Relaxed structures from a DFT study of these cases:
- N on O's site with added F near the interface of amorphous Al2O3 on amorphous InGaZnO4
- N on O's site near the interface of amorphous Al2O3 on amorphous InGaZnO4

They can include metastable forms and reference structures, such as a clean host or a free molecule. Learned potentials proposed many of the starting structures, and made any amorphous part.

A periodic cell (Al52Ga20In20NO157Zn20, charge +7), relaxed in r2SCAN:
270
Lattice="11 0 0 0 11 0 0 0 25.6374" pbc="T T T"
Ga 8.224 3.598 0.107
O 0.281 9.75 0.205
O 7.486 9.397 0.328
In 2.469 3.779 0.472
Zn 3.474 0.513 0.643
Zn 6.899 0.219 0.707
O 5.637 7.112 0.707
In 10.9 5.953 0.846
Ga 5.701 5.191 0.896
In 9.386 8.924 0.946
O 8.986 5.062 0.968
In 3.525 7.338 1.089
O 1.381 7.507 1.15
O 5.821 3.193 1.167
Zn 10.633 2.676 1.453
O 3.833 5.17 1.502
O 0.129 0.804 1.654
O 2.999 2.106 1.68
Zn 1.492 9.453 1.719
O 3.353 9.862 1.71
O 8.629 2.567 1.814
O 0.758 4.207 1.939
O 9.799 7.254 2.315
O 6.465 0.677 2.578
Ga 6.676 2.524 2.618
O 6.414 5.417 2.701
O 8.938 10.088 2.68
Zn 8.507 5.64 2.755
O 4.181 7.566 3.129
Ga 10.507 10.888 3.108
Zn 4.577 4.685 3.306
Ga 3.307 2.139 3.431
O 0.661 9.416 3.524
Zn 9.31 2.672 3.674
Ga 0.822 4.554 3.724
Ga 10.891 7.637 3.713
In 3.902 9.733 3.663
O 5 2.815 3.892
In 6.154 7.163 3.874
O 1.242 6.329 3.962
O 10.012 4.448 4.13
In 7.407 10.643 4.101
O 7.504 3.14 4.22
O 10.375 1.212 4.428
O 1.999 3.241 4.353
O 5.84 9.291 4.449
O 3.018 0.614 4.486
Zn 2.984 6.891 4.519
O 8.145 6.563 4.567
O 4.014 5.316 5.096
Zn 1.162 1.389 5.271
O 3.064 8.701 5.357
Ga 6.212 2.659 5.523
O 10.566 7.825 5.506
O 8.712 9.956 5.567
Zn 1.158 9.094 5.67
In 8.761 4.782 5.768
O 7.062 1.032 5.921
O 6.011 7.019 6.002
In 8.481 7.981 6.241
In 2.813 4.064 6.262
In 9.503 0.664 6.446
Zn 3.54 1.003 6.404
In 4.918 8.676 6.492
O 0.499 10.762 6.479
O 4.61 2.656 6.598
Zn 5.478 5.357 6.642
O 6.996 4.048 6.735
O 9.611 2.816 6.782
O 1.981 2.179 6.885
Zn 0.282 6.597 6.916
O 1.027 4.85 6.986
O 4.633 10.661 7.164
O 9.248 6.22 7.323
O 1.203 8.19 7.6
O 7.032 8.946 7.562
In 6.704 0.062 7.81
O 4.209 4.808 8.011
In 0.416 3.085 8.057
Ga 0.701 10.009 8.187
In 8.074 2.965 8.35
O 8.586 0.821 8.492
Ga 4.603 2.86 8.519
O 4.313 8.343 8.517
O 6.27 2.063 8.86
O 0.325 0.979 8.964
Zn 2.401 7.823 9.016
O 10.096 9.474 8.962
Ga 4.035 10.263 8.969
O 3.809 1.234 9.245
Zn 9.546 5.87 9.24
O 9.701 3.903 9.3
O 2.216 9.984 9.307
In 6.34 8.206 9.405
O 5.806 10.3 9.736
Ga 4.14 5.463 9.777
Zn 1.982 0.901 9.965
O 1.377 3.46 9.961
O 7.22 4.627 10.135
O 8.18 7.38 10.121
In 9.772 0.216 10.191
O 4.357 3.662 10.261
Ga 9.858 8.254 10.328
O 2.765 6.553 10.37
O 10.886 6.762 10.402
Zn 5.545 1.223 10.498
O 5.376 6.65 10.517
In 10.601 3.282 11.099
Ga 2.802 3.204 11.164
N 7.591 4.124 11.197
O 7.947 2.947 11.292
O 9.716 9.593 11.587
O 2.377 1.52 11.746
O 10.467 1.355 11.827
Ga 4.237 7.593 11.767
O 3.589 9.413 11.789
Zn 7.418 6.956 11.905
In 1.32 6.079 12.071
O 7.681 4.885 12.248
O 5.371 1.036 12.304
O 2.763 4.504 12.383
O 10.685 4.702 12.477
O 5.904 8.107 12.544
Zn 5.126 10.17 12.711
Ga 1.036 1.21 12.963
O 2.916 7.226 12.996
Ga 2.301 9.05 13.167
Ga 9.812 8.966 13.317
O 8.383 7.775 13.403
O 0.486 8.09 13.433
Ga 5.928 1.962 13.735
O 5.765 3.802 13.765
O 1.412 10.629 13.758
Zn 3.909 4.398 13.859
O 7.747 2.223 13.982
Al 7.623 4.059 14.141
O 0.695 2.542 14.151
Al 10.965 4.203 14.218
Ga 6.826 8.415 14.234
O 1.111 5.579 14.312
O 6.312 10.193 14.273
O 9.305 4.048 14.844
O 9.469 10.026 14.755
O 3.127 9.176 14.899
In 9.063 1.049 15.046
O 7.264 5.625 14.985
Al 0.627 7.155 14.987
O 3.956 5.791 15.29
O 5.213 1.469 15.396
O 5.558 7.619 15.416
O 2.966 3.461 15.582
Al 3.646 7.594 15.588
Al 1.938 10.371 15.564
O 10.082 7.264 15.777
Al 6.059 10.965 15.848
Al 5.665 5.755 15.871
Al 1.21 2.464 16.001
Al 2.204 5.137 15.958
O 2.144 0.993 16.129
Al 8.496 6.465 16.052
O 1.966 7.039 16.082
O 0.492 4.163 16.158
O 7.938 8.261 16.19
O 0.497 9.523 16.24
Al 9.697 9.011 16.319
O 7.699 0.254 16.421
O 10.395 1.876 16.393
Al 4.431 2.782 16.397
Al 9.69 3.587 16.703
O 5.611 4.117 16.686
O 5.393 9.759 16.902
Al 6.354 8.205 17.061
O 7.934 2.808 17.232
O 8.794 5.13 17.198
O 6.577 6.356 17.405
O 3.957 7.68 17.432
O 2.657 10.158 17.545
Al 7.131 4.338 17.63
O 2.432 5.154 17.748
Al 7.763 1.197 17.914
O 4.141 1.949 17.892
O 1.424 2.512 17.97
Al 4.086 9.338 17.977
Al 0.927 9.557 17.973
Al 2.518 1.027 18.081
Al 2.585 6.833 18.285
O 9.984 9.113 18.263
O 10.212 3.461 18.496
Al 1.09 4.256 18.576
O 1.257 7.975 18.599
O 6.332 0.546 18.7
Al 10.802 1.762 18.7
O 0.789 0.145 18.751
O 9.237 0.82 18.782
O 0.049 5.701 18.815
O 6.699 8.485 18.779
Al 9.374 5.01 19.197
Al 7.137 6.752 19.206
Al 10.625 7.372 19.246
O 7.359 4.731 19.339
O 8.882 6.821 19.302
Al 4.96 1.513 19.468
Al 9.374 10.251 19.583
O 4.477 9.336 19.701
O 3.248 0.822 19.835
O 3.335 6.702 19.91
Al 6.293 9.958 19.858
O 1.847 4.157 20.262
O 0.416 1.821 20.422
O 5.837 2.805 20.419
O 5.853 6.375 20.378
O 7.924 10.177 20.518
Al 0.924 0.098 20.672
Al 4.738 7.726 20.746
Al 6.044 4.607 20.783
O 2.041 9.694 20.834
O 5.473 0.352 20.939
O 9.68 4.655 20.902
Al 2.87 5.413 21.023
O 0.027 7.406 20.966
O 10.415 10.208 20.963
Al 3.69 10.461 20.985
Al 1.278 2.929 21.414
O 6.116 8.774 21.487
O 4.295 4.55 21.679
Al 1.617 8.071 21.713
Al 6.472 1.688 21.75
Al 10.975 5.699 21.779
O 3.537 8.131 22.03
O 1.733 6.19 22.12
Al 7.546 9.558 22.134
O 8.151 2.248 22.168
Al 8.793 4.075 22.338
O 7.117 4.789 22.257
O 0.912 0.366 22.501
O 2.625 2.378 22.5
O 0.36 3.874 22.536
Al 10.559 10.101 22.779
O 3.802 10.859 22.799
Al 4.057 3.318 22.935
O 9.018 8.97 22.926
O 7.034 0.059 23.093
O 5.509 2.293 23.144
O 9.722 5.832 23.067
O 0.743 8.76 23.219
Al 2.375 0.768 23.291
Al 6.543 5.721 23.642
Al 4.106 7.875 23.646
Al 8.467 1.379 23.716
O 4.99 6.406 23.73
Al 9.222 7.362 23.681
Al 5.316 10.796 23.748
O 9.884 0.334 24.133
O 9.239 3.439 24.109
Al 0.023 3.764 24.211
O 7.544 7.105 24.22
O 5.324 9.089 24.261
O 4.003 3.407 24.724
O 2.815 8.008 24.823
Al 1.028 8.29 24.923
O 2.063 0.475 24.967
Al 5.64 2.549 25.031
O 6.643 4.524 24.991
O 1.033 4.962 25.039
O 7.456 1.871 25.14
O 10.261 7.549 25.13
Al 6.487 8.154 25.204
O 5.173 0.722 25.299
O 0.397 2.421 25.299
Al 0.318 0.584 25.419

A periodic cell (Al52Ga20In20NO157Zn20, charge +7), relaxed in HSE06:
270
Lattice="11 0 0 0 11 0 0 0 25.6374" pbc="T T T"
Ga 8.217 3.615 0.086
O 0.271 9.765 0.194
O 7.487 9.395 0.316
In 2.477 3.793 0.464
Zn 3.473 0.556 0.641
Zn 6.884 0.209 0.72
O 5.631 7.133 0.691
In 10.904 5.966 0.809
O 9.003 5.065 0.937
Ga 5.69 5.209 0.873
In 9.381 8.945 0.922
In 3.525 7.342 1.069
O 1.386 7.523 1.136
O 5.846 3.217 1.161
Zn 10.618 2.705 1.438
O 3.831 5.188 1.476
O 0.097 0.822 1.636
O 2.994 2.145 1.689
Zn 1.507 9.485 1.685
O 3.349 9.93 1.741
O 8.635 2.614 1.855
O 0.743 4.243 1.933
O 9.79 7.266 2.26
O 6.5 0.712 2.584
Ga 6.716 2.551 2.607
O 6.392 5.457 2.675
Zn 8.467 5.685 2.685
O 8.918 10.076 2.687
O 4.145 7.592 3.103
Ga 10.47 10.911 3.081
Zn 4.579 4.697 3.293
Ga 3.302 2.151 3.441
O 0.639 9.44 3.474
Zn 9.304 2.655 3.746
Ga 0.793 4.574 3.713
Ga 10.86 7.666 3.654
In 3.896 9.768 3.676
In 6.112 7.207 3.832
O 4.988 2.836 3.879
O 1.181 6.351 3.999
In 7.384 10.679 4.133
O 7.485 3.169 4.244
O 10.005 4.437 4.173
O 1.988 3.278 4.342
O 5.824 9.307 4.418
O 2.994 0.645 4.508
O 10.388 1.175 4.455
O 8.103 6.608 4.498
Zn 2.955 6.905 4.494
O 3.98 5.333 5.075
Zn 1.15 1.485 5.233
O 3.017 8.722 5.324
O 10.515 7.929 5.431
Ga 6.149 2.651 5.516
Zn 1.119 9.206 5.509
O 8.691 10.009 5.59
In 8.607 4.795 5.677
O 6.918 1.009 5.892
O 5.98 7.043 5.949
In 8.405 8.016 6.178
In 2.819 4.068 6.259
Zn 3.469 1.009 6.504
In 4.844 8.645 6.507
In 9.585 0.599 6.566
O 4.548 2.679 6.592
Zn 5.451 5.386 6.627
Zn 0.168 6.551 6.637
O 0.539 10.701 6.617
O 6.944 4.041 6.726
O 9.583 2.763 6.768
O 1.899 2.218 6.876
O 1.079 4.93 7.003
O 9.173 6.234 7.19
O 4.553 10.615 7.181
O 7.025 8.956 7.55
O 1.22 7.947 7.577
In 6.629 0.062 7.794
In 0.37 3.232 8.027
O 4.214 4.833 8.014
Ga 0.8 9.65 8.143
In 8.093 2.904 8.329
O 8.546 0.745 8.495
Ga 4.627 2.896 8.517
O 4.339 8.265 8.503
O 6.276 2.059 8.829
O 10.176 9.536 8.984
Ga 3.955 10.093 8.967
Zn 9.365 5.892 9.135
Zn 1.584 7.005 9.138
O 3.79 1.302 9.185
O 0.129 1.462 9.205
O 9.642 3.966 9.274
O 2.146 10.123 9.266
In 6.296 8.215 9.375
O 5.718 10.285 9.721
Zn 1.929 1.004 9.773
Ga 4.17 5.479 9.778
O 1.466 3.705 9.92
O 10.855 6.801 10.134
O 8.142 7.399 10.097
In 9.798 0.235 10.224
O 7.221 4.661 10.202
O 4.42 3.688 10.263
Ga 9.804 8.275 10.283
Zn 5.426 1.187 10.468
O 2.711 6.38 10.451
O 5.344 6.686 10.549
In 10.711 3.189 10.966
Ga 2.841 3.211 11.113
N 7.606 4.137 11.235
O 7.918 2.964 11.311
O 2.271 1.552 11.625
O 9.724 9.561 11.581
Ga 4.284 7.618 11.826
O 3.596 9.394 11.839
O 10.422 1.348 11.912
Zn 7.425 6.95 11.919
In 1.495 5.89 12.216
O 5.401 1.035 12.305
O 7.742 4.884 12.281
O 10.817 4.587 12.417
O 2.871 4.349 12.485
O 5.943 8.115 12.575
Zn 5.141 10.183 12.738
Ga 1.045 1.2 12.943
O 2.97 7.197 13.034
Ga 2.304 9.022 13.196
Ga 9.842 8.949 13.322
O 8.408 7.774 13.407
O 0.517 8.082 13.472
Ga 5.999 1.927 13.741
O 5.849 3.764 13.799
O 1.464 10.635 13.765
Zn 4.002 4.304 13.948
O 7.808 2.192 14.008
O 0.752 2.502 14.187
Al 7.675 4.034 14.16
Al 0 4.136 14.193
O 1.107 5.546 14.337
Ga 6.862 8.415 14.258
O 6.336 10.187 14.299
O 9.358 4.03 14.849
O 9.506 10.009 14.765
O 3.134 9.143 14.924
O 7.306 5.597 15.016
Al 0.639 7.133 15.017
In 9.104 1.022 15.07
O 3.993 5.764 15.324
O 5.262 1.46 15.412
O 5.588 7.599 15.43
O 3.013 3.435 15.628
Al 3.669 7.563 15.601
Al 1.958 10.357 15.569
O 10.095 7.248 15.805
Al 5.704 5.738 15.891
Al 6.093 10.955 15.872
Al 1.246 2.439 16.021
Al 2.236 5.103 15.994
Al 8.505 6.456 16.096
O 1.99 6.996 16.091
O 2.174 0.967 16.161
O 0.539 4.138 16.187
O 7.96 8.259 16.198
Al 9.726 8.996 16.326
O 0.525 9.504 16.253
O 7.733 0.239 16.44
O 10.425 1.86 16.412
Al 4.478 2.757 16.43
Al 9.738 3.573 16.711
O 5.645 4.104 16.718
O 5.42 9.745 16.916
Al 6.377 8.194 17.069
O 7.972 2.79 17.247
O 8.832 5.105 17.215
O 6.632 6.349 17.406
O 3.979 7.663 17.441
Al 7.173 4.314 17.64
O 2.681 10.137 17.571
O 2.46 5.138 17.777
Al 7.794 1.184 17.927
O 4.172 1.92 17.913
O 1.456 2.491 17.99
Al 4.111 9.319 17.984
Al 0.955 9.542 17.983
Al 2.545 1.004 18.095
Al 2.607 6.819 18.296
O 10.011 9.099 18.271
O 10.248 3.449 18.508
Al 1.11 4.238 18.584
O 1.277 7.957 18.604
O 6.362 0.537 18.716
Al 10.833 1.748 18.7
O 0.808 0.129 18.762
O 9.268 0.809 18.792
O 0.075 5.688 18.834
O 6.709 8.464 18.788
Al 9.402 5.001 19.196
Al 7.16 6.734 19.212
Al 10.645 7.36 19.246
O 7.373 4.721 19.346
O 8.904 6.806 19.292
Al 4.982 1.49 19.484
Al 9.402 10.241 19.584
O 4.499 9.328 19.707
O 3.271 0.804 19.851
O 3.361 6.695 19.919
Al 6.314 9.944 19.862
O 1.868 4.152 20.271
O 0.443 1.812 20.425
O 5.843 2.797 20.433
O 5.875 6.366 20.385
O 7.948 10.161 20.512
Al 0.943 0.092 20.674
Al 4.763 7.721 20.747
Al 6.058 4.599 20.785
O 2.052 9.687 20.838
O 9.688 4.654 20.906
O 5.497 0.341 20.951
Al 2.887 5.41 21.028
O 0.035 7.405 20.966
O 10.433 10.207 20.968
Al 3.703 10.44 20.992
Al 1.293 2.926 21.415
O 6.139 8.771 21.488
O 4.309 4.548 21.695
Al 1.625 8.068 21.707
Al 6.486 1.685 21.754
Al 10.989 5.697 21.77
O 3.553 8.144 22.022
O 1.746 6.196 22.112
Al 7.56 9.567 22.131
O 8.155 2.258 22.171
Al 8.8 4.082 22.337
O 7.126 4.793 22.26
O 0.923 0.362 22.503
O 2.632 2.377 22.51
O 0.376 3.879 22.53
Al 10.57 10.105 22.776
O 3.809 10.864 22.801
Al 4.07 3.305 22.936
O 9.029 8.979 22.925
O 7.054 0.071 23.091
O 9.741 5.839 23.063
O 5.513 2.269 23.152
O 0.751 8.76 23.214
Al 2.381 0.767 23.29
Al 6.551 5.74 23.629
Al 4.117 7.915 23.64
Al 8.471 1.388 23.712
O 5.016 6.457 23.732
Al 9.239 7.371 23.666
Al 5.33 10.832 23.736
O 9.888 0.348 24.121
O 9.245 3.453 24.099
Al 0.028 3.772 24.199
O 7.561 7.115 24.208
O 5.336 9.123 24.25
O 4.016 3.41 24.723
O 2.825 8.035 24.822
Al 1.032 8.308 24.916
O 2.06 0.492 24.966
Al 5.651 2.555 25.035
O 6.641 4.546 24.98
O 1.045 4.955 25.037
O 7.471 1.889 25.143
O 10.27 7.566 25.117
Al 6.486 8.159 25.177
O 5.185 0.735 25.303
O 0.387 2.434 25.291
Al 0.311 0.604 25.404

A periodic cell (Al52Ga20In20NO157Zn20, charge +6, net moment 1 μB), relaxed in HSE06:
270
Lattice="11 0 0 0 11 0 0 0 25.6374" pbc="T T T"
Ga 8.215 3.605 0.106
O 0.264 9.734 0.192
O 7.493 9.378 0.313
In 2.478 3.783 0.477
Zn 3.462 0.514 0.648
Zn 6.894 0.2 0.699
O 5.618 7.12 0.668
In 10.892 5.941 0.838
Ga 5.699 5.205 0.884
O 8.976 5.073 0.962
In 9.382 8.905 0.951
In 3.523 7.337 1.07
O 1.384 7.493 1.101
O 5.842 3.204 1.156
Zn 10.632 2.656 1.437
O 3.835 5.174 1.479
O 0.106 0.778 1.643
O 2.997 2.119 1.684
Zn 1.476 9.436 1.713
O 3.328 9.884 1.748
O 8.636 2.587 1.81
O 0.738 4.201 1.938
O 9.81 7.248 2.312
O 6.495 0.672 2.567
Ga 6.672 2.51 2.612
O 6.391 5.456 2.687
Zn 8.486 5.658 2.748
O 8.921 10.065 2.682
O 4.157 7.566 3.107
Ga 10.487 10.87 3.108
Zn 4.59 4.668 3.294
Ga 3.288 2.13 3.443
O 0.636 9.398 3.504
Zn 9.292 2.654 3.693
Ga 0.798 4.545 3.724
Ga 10.884 7.635 3.726
In 3.876 9.717 3.693
O 4.987 2.799 3.875
O 1.224 6.319 3.929
In 6.118 7.18 3.888
O 9.994 4.433 4.149
In 7.383 10.629 4.11
O 7.481 3.124 4.212
O 1.988 3.243 4.345
O 10.367 1.19 4.426
O 5.818 9.286 4.429
O 3.013 0.61 4.501
Zn 2.969 6.864 4.493
O 8.104 6.571 4.561
O 3.999 5.295 5.077
Zn 1.151 1.361 5.288
O 3.045 8.662 5.361
Ga 6.204 2.638 5.531
O 10.558 7.797 5.518
O 8.7 9.963 5.569
In 8.732 4.762 5.764
Zn 1.148 9.03 5.755
O 7.006 0.994 5.902
O 5.957 7.029 5.993
In 8.463 7.99 6.215
In 2.805 4.058 6.255
Zn 3.533 0.997 6.446
In 9.509 0.642 6.484
O 0.496 10.734 6.49
O 4.589 2.661 6.588
Zn 5.488 5.335 6.617
In 4.837 8.62 6.569
O 6.997 4.023 6.721
O 9.588 2.771 6.799
O 1.96 2.191 6.881
O 1.031 4.853 6.964
Zn 0.239 6.589 7.005
O 4.606 10.617 7.178
O 9.165 6.228 7.279
O 7.058 8.928 7.59
O 1.183 8.172 7.676
In 6.677 0.047 7.807
O 4.252 4.811 8.013
In 0.407 3.119 8.063
Ga 0.699 10.031 8.223
In 8.089 2.927 8.432
O 8.57 0.785 8.502
Ga 4.601 2.859 8.518
O 4.342 8.327 8.588
O 6.254 2.034 8.82
O 0.311 0.969 8.947
O 10.111 9.485 9.011
Ga 4.014 10.2 8.999
O 3.801 1.219 9.211
O 9.751 4.012 9.203
Zn 8.898 5.781 9.164
Zn 2.046 7.799 9.375
In 6.374 8.248 9.438
O 2.195 9.985 9.36
O 5.808 10.306 9.745
Ga 4.314 5.483 9.767
Zn 1.974 0.951 9.958
O 1.314 3.433 9.984
O 7.272 4.576 9.992
In 9.783 0.221 10.221
O 4.332 3.665 10.245
O 8.324 7.36 10.158
Ga 9.992 8.249 10.377
Zn 5.518 1.234 10.487
O 3.019 6.573 10.506
O 5.571 6.639 10.517
O 0.426 7.18 10.559
O 8.169 2.886 11.108
Ga 2.759 3.263 11.15
In 10.465 3.354 11.09
N 7.5 3.991 11.14
O 9.698 9.6 11.618
O 2.425 1.556 11.74
O 10.537 1.39 11.791
Ga 4.254 7.571 11.771
O 3.599 9.392 11.813
Zn 7.414 6.831 11.92
O 7.801 4.813 12.174
In 1.415 6.119 12.18
O 5.431 1.028 12.301
O 2.776 4.502 12.425
O 10.781 4.74 12.473
O 5.929 8.102 12.52
Zn 5.162 10.168 12.682
Ga 1.073 1.248 12.937
O 3.003 7.255 13.124
Ga 2.331 9.069 13.203
Ga 9.822 8.955 13.334
O 8.395 7.755 13.401
O 0.52 8.129 13.521
Ga 5.971 1.972 13.722
O 5.794 3.803 13.763
O 1.45 10.669 13.762
O 7.792 2.234 13.948
Zn 3.939 4.37 13.877
Al 7.667 4.088 14.041
O 0.725 2.558 14.157
Al 10.997 4.217 14.207
Ga 6.835 8.397 14.205
O 6.33 10.172 14.269
O 1.132 5.6 14.372
O 9.334 4.076 14.822
O 9.477 10.024 14.774
O 3.13 9.196 14.944
In 9.06 1.045 15.038
O 7.28 5.616 14.968
Al 0.651 7.183 15.052
O 3.968 5.77 15.315
O 5.24 1.466 15.382
O 5.571 7.602 15.393
O 2.982 3.446 15.598
Al 3.661 7.582 15.551
Al 1.927 10.382 15.562
O 10.09 7.263 15.808
Al 6.071 10.954 15.828
Al 5.683 5.732 15.855
Al 1.211 2.462 15.999
Al 2.225 5.123 15.972
Al 8.501 6.458 16.04
O 1.997 7.035 16.136
O 2.138 0.989 16.156
O 0.508 4.156 16.184
O 7.943 8.247 16.199
Al 9.694 9.004 16.327
O 0.506 9.512 16.251
O 7.7 0.265 16.412
O 10.391 1.879 16.37
Al 4.45 2.765 16.396
Al 9.7 3.587 16.685
O 5.623 4.101 16.685
O 5.41 9.758 16.893
Al 6.343 8.186 17.044
O 7.948 2.805 17.236
O 8.8 5.123 17.19
O 6.583 6.34 17.389
O 3.991 7.682 17.416
Al 7.144 4.333 17.613
O 2.662 10.161 17.573
O 2.44 5.144 17.76
Al 7.77 1.196 17.907
O 4.153 1.933 17.891
O 1.423 2.501 17.983
Al 4.099 9.337 17.959
Al 0.939 9.554 17.98
Al 2.523 1.024 18.084
Al 2.593 6.84 18.242
O 9.989 9.107 18.268
O 10.216 3.458 18.49
Al 1.082 4.253 18.56
O 1.259 7.969 18.601
O 6.346 0.544 18.704
Al 10.809 1.763 18.705
O 0.78 0.138 18.763
O 9.244 0.818 18.776
O 0.045 5.697 18.813
O 6.681 8.464 18.768
Al 9.374 5.007 19.184
Al 7.135 6.737 19.188
Al 10.622 7.368 19.234
O 7.354 4.727 19.326
O 8.879 6.812 19.291
Al 4.968 1.501 19.465
Al 9.386 10.252 19.575
O 4.478 9.341 19.688
O 3.255 0.825 19.839
Al 6.295 9.946 19.845
O 3.341 6.702 19.884
O 1.837 4.158 20.256
O 0.417 1.817 20.429
O 5.836 2.801 20.419
O 5.855 6.367 20.372
O 7.929 10.16 20.498
Al 0.92 0.096 20.675
Al 4.739 7.724 20.72
Al 6.045 4.603 20.774
O 2.038 9.697 20.835
O 5.48 0.348 20.936
O 9.675 4.65 20.892
Al 2.87 5.416 20.995
O 0.02 7.408 20.954
O 10.41 10.212 20.966
Al 3.69 10.457 20.975
Al 1.274 2.936 21.41
O 6.117 8.775 21.467
Al 6.473 1.689 21.745
O 4.285 4.542 21.67
Al 1.611 8.068 21.697
Al 10.971 5.7 21.757
O 3.537 8.133 22.008
O 1.73 6.192 22.092
Al 7.543 9.559 22.115
O 8.146 2.255 22.171
Al 8.796 4.088 22.339
O 7.114 4.787 22.251
O 0.908 0.354 22.503
O 2.612 2.378 22.505
O 0.352 3.877 22.531
Al 10.554 10.094 22.776
O 3.798 10.865 22.788
Al 4.052 3.31 22.927
O 9.009 8.968 22.914
O 9.716 5.841 23.041
O 7.037 0.063 23.077
O 5.498 2.276 23.139
O 0.732 8.744 23.212
Al 2.368 0.763 23.288
Al 6.54 5.726 23.628
Al 4.111 7.895 23.624
Al 8.458 1.376 23.707
O 4.999 6.432 23.7
Al 9.223 7.364 23.669
Al 5.316 10.819 23.728
O 9.872 0.329 24.117
O 9.235 3.457 24.108
Al 0.021 3.745 24.205
O 7.545 7.104 24.201
O 5.332 9.107 24.234
O 4.001 3.402 24.716
O 2.825 8.023 24.808
Al 1.027 8.281 24.917
O 2.056 0.465 24.962
Al 5.639 2.547 25.027
O 6.634 4.536 24.982
O 1.028 4.929 25.05
O 7.454 1.875 25.129
O 10.252 7.539 25.124
Al 6.484 8.154 25.174
O 5.17 0.722 25.293
O 0.376 2.395 25.281
Al 0.307 0.567 25.41
